DFT (PBEsol) gives Ag1 Au7 Bi2 In4 Sb2 in Cm, monoclinic a density of states within about 0.4 eV of the Fermi level of 0.383 states/eV per atom.

DFT-LDA predicts that Hf substituting for Ca in CaAg2Sn in Pmmn (1 in 8) has a density of states within about 0.4 eV of the Fermi level of 0.277 states/eV per atom.

r2SCAN meta-GGA gives Ni5Ge (nickel germanide) in Cmme, orthorhombic a density of states within about 0.4 eV of the Fermi level of 1.014 states/eV per atom, a spin polarisation near the Fermi level of -50.76 % and a largest spin moment on one atom of 0.592 μB.

DFT-LDA predicts that ScZrSnC (scandium zirconium tin carbide) in P-6m2, hexagonal has a density of states within about 0.4 eV of the Fermi level of 0.359 states/eV per atom.

DFT (PBEsol) predicts that O substituting for B in TiB in Pnma (1 in 16) has a density of states within about 0.4 eV of the Fermi level of 0.522 states/eV per atom.

HSE06 hybrid DFT predicts that the neutral Au vacancy (7-fold site) in Au7Al3 intermetallic in P63mc, hexagonal (40-atom cell) has a density of states within about 0.4 eV of the Fermi level of 0.244 states/eV per atom.

r2SCAN+rVV10 gives Cd on the Au site in Lu2Au2In intermetallic in P4/mbm, tetragonal (1 in 12) a density of states within about 0.4 eV of the Fermi level of 0.492 states/eV per atom.

HSE06 hybrid DFT predicts that the neutral W vacancy (next to 4 Mo and 4 W) in W3Mo4 intermetallic in I4/mmm, tetragonal (35-atom cell) has a density of states within about 0.4 eV of the Fermi level of 0.431 states/eV per atom.

HSE06 hybrid DFT gives a neutral Co vacancy (next to 4 Fe, 5 Ni and 3 Pt) in Fe3Co2Pt3Ni4 in Pm (24-atom cell) a density of states within about 0.4 eV of the Fermi level of 0.285 states/eV per atom, a spin polarisation near the Fermi level of -26.95 % and a largest spin moment on one atom of 3.523 μB.

HSE06 hybrid DFT predicts that CdSn3Se4 (cadmium tin selenide) in P4/mmm, tetragonal has a density of states within about 0.4 eV of the Fermi level of 0.060 states/eV per atom.

r2SCAN-L gives a neutral Y vacancy (next to 3 As and 3 S) in Y6As2PS3 in P-1 (36-atom cell) a density of states within about 0.4 eV of the Fermi level of 0.272 states/eV per atom.

HSE06 hybrid DFT predicts that LuFe2Si2 in I4/mmm has a density of states within about 0.4 eV of the Fermi level of 0.534 states/eV per atom.

BEEF-vdW gives a neutral Ca-on-Cr antisite in CaCr2B6 in Immm (27-atom cell) a density of states within about 0.4 eV of the Fermi level of 0.370 states/eV per atom.

HSE06 hybrid DFT predicts that a neutral Al-on-Nb antisite defect in Nb2Cr3Al intermetallic in R-3m, rhombohedral (24-atom cell) has a density of states within about 0.4 eV of the Fermi level of 0.535 states/eV per atom.

DFT (PBEsol) gives Si on the Al site in CoAl2 intermetallic in P4/mmm, tetragonal (1 in 16) a density of states within about 0.4 eV of the Fermi level of 0.467 states/eV per atom.

GFN1-xTB (tight binding) predicts that ordered Sn0.125Ge0.875 in C2/m, monoclinic has a density of states within about 0.4 eV of the Fermi level of 0.069 states/eV per atom.

HSE06 hybrid DFT gives Sn on the Ga site (next to 8 Ga and 1 Ge) in Ga8Ge (gallium germanide) in C2/m, monoclinic (1 in 24) a density of states within about 0.4 eV of the Fermi level of 0.371 states/eV per atom.

HSEsol gives Pd on the Pt site in Ir2Rh9Pt intermetallic in P4/mmm, tetragonal (1 in 4) a density of states within about 0.4 eV of the Fermi level of 0.913 states/eV per atom.

r2SCAN meta-GGA predicts that Co on the Ni site (12-fold site) in TiNi12 intermetallic in I4/mmm, tetragonal (1 in 24) has a density of states within about 0.4 eV of the Fermi level of 1.246 states/eV per atom, a spin polarisation near the Fermi level of -62.33 %, a net spin moment of the cell of 13.35 μB and a largest spin moment on one atom of 1.936 μB.

r2SCAN+SOC predicts that Bi on the Sn site (9-fold site) in La10Sn4O3 (lanthanum tin oxide) in I4/mmm, tetragonal (1 in 8) has a density of states within about 0.4 eV of the Fermi level of 0.852 states/eV per atom.

DFT-LDA gives Co3Ni2Cu5 intermetallic in P3m1, trigonal a density of states within about 0.4 eV of the Fermi level of 0.796 states/eV per atom, a spin polarisation near the Fermi level of -43.59 % and a largest spin moment on one atom of 1.556 μB.

SCAN+rVV10 gives a neutral Ni-on-Cu antisite defect in Co2NiCu intermetallic in P3m1, trigonal (36-atom cell) a density of states within about 0.4 eV of the Fermi level of 0.711 states/eV per atom, a spin polarisation near the Fermi level of -56.69 %, a net spin moment of the cell of 38.43 μB and a largest spin moment on one atom of 1.836 μB.

r2SCAN meta-GGA gives scandium monogermanide in C2/c, monoclinic a density of states within about 0.4 eV of the Fermi level of 0.474 states/eV per atom.

r2SCAN meta-GGA gives Pd substituting for Ag (next to 5 Ag and 7 Au) in Au7Ag5 in C2/m (1 in 15) a density of states within about 0.4 eV of the Fermi level of 0.254 states/eV per atom.